Computed values

According to DFT (r2SCAN), RbTl(HF2)2 [#97] has a distance to the next valence band of 1.89 eV.

According to DFT (r2SCAN), TaNbO5 [#14] has a distance to the next valence band of 0.00 eV.

At the r²SCAN+rVV10 level, CaPmCuSe3 [#11] shows a distance to the next valence band of 0.18 eV.

At the DFT (r2SCAN) level, ZnIn2SnO6 [R3] shows a distance to the next valence band of 0.00 eV.

According to r²SCAN+rVV10, C14H14OSe [#2] has a distance to the next valence band of 0.02 eV.

At the r²SCAN+rVV10 level, C9H16BNS [#9] shows a distance to the next valence band of 0.00 eV.

According to r²SCAN+rVV10, Cs2SrZnCl6 [#225] has a distance to the next valence band of 0.00 eV.

According to DFT (r2SCAN), Rb2Be3S4 [#72] has a distance to the next valence band of 0.00 eV.

At the DFT (r2SCAN) level, CuInAl4Se8 [#5] shows a distance to the next valence band of 0.00 eV.

At the r²SCAN+rVV10 level, Cs2WS4 [#62] shows a distance to the next valence band of 0.00 eV.

According to DFT (r2SCAN), Ga3AlO6 [#2] has a distance to the next valence band of 0.04 eV.

According to r²SCAN+rVV10, C2H6OS [#14] has a distance to the next valence band of 0.00 eV.

According to r²SCAN+rVV10, Ca3P2 [#164] has a distance to the next valence band of 0.73 eV.

At the r²SCAN+rVV10 level, LuI3 [R-3] shows a distance to the next valence band of 0.00 eV.

According to r²SCAN+rVV10, SrIn2SnCl6 [#146] has a distance to the next valence band of 0.10 eV.

At the r²SCAN+rVV10 level, C6H16Cl4N2O4Pd [#2] shows a distance to the next valence band of 0.00 eV.

According to r²SCAN+rVV10, CsCuCdS2 [Cmme] has a distance to the next valence band of 0.08 eV.

According to DFT (r2SCAN), KH2PO2 [C2/c] has a distance to the next valence band of 0.25 eV.

According to DFT (r2SCAN), CaBiO2I [Cmcm] has a distance to the next valence band of 0.00 eV.

According to DFT (r2SCAN), K2Na2Sb2F10·3H2O [#63] has a distance to the next valence band of 0.00 eV.

At the r²SCAN+rVV10 level, K2HgGeBr6 [#146] shows a distance to the next valence band of 1.17 eV.

According to DFT (r2SCAN), Ag5(PO4)Se [#129] has a distance to the next valence band of 0.00 eV.

At the r²SCAN+rVV10 level, KLiCdSe2 [#156] shows a distance to the next valence band of 0.00 eV.

According to r²SCAN+rVV10, C26H16N8O4 [#2] has a distance to the next valence band of 0.00 eV.

According to r²SCAN+rVV10, TiCl4 [P21/c] has a distance to the next valence band of 0.00 eV.

According to DFT (r2SCAN), MgCO3 [Pnma] has a distance to the next valence band of 0.00 eV.

According to DFT (r2SCAN), FrSr(BH4)3 [#18] has a distance to the next valence band of 0.00 eV.

At the DFT (r2SCAN) level, BiCuNiSe3 [#19] shows a distance to the next valence band of 0.00 eV.

At the r²SCAN+rVV10 level, orthorhombic CsPbBr3 [#62] shows a distance to the next valence band of 0.52 eV.

According to r²SCAN+U, Mg2Ni3O8 [#186] has a distance to the next valence band of 0.00 eV.

According to r²SCAN+rVV10, Ge2BrCl3 [#12] has a distance to the next valence band of 0.09 eV.

According to DFT (r2SCAN), Ba2SmNbO6 [#225] has a distance to the next valence band of 0.00 eV.